First-principles data

1. tetragonal Ag2BeGeS4 in No. 82: r2SCAN+rVV10 lowest antisite pair formation energy 1.11 eV